First-principles data

With HSE06 on r²SCAN+rVV10 geometries, we obtain for a vacuum-separated ZrO2 (001) slab containing 4 cation layers and constructed from the monoclinic structure (space group P21/c) (with 2 H2O taken up on each face per 27 Å² cell) (remark: the same calculation in r2SCAN+rVV10 missed its lab check) a surface energy per unit area (mean of both faces, relative to the crystal and free H2O at 0 K) of 0.0 J/m^2 and a binding energy per adsorbed H2O relative to the pristine film (negative for favorable binding) of -1.198 eV.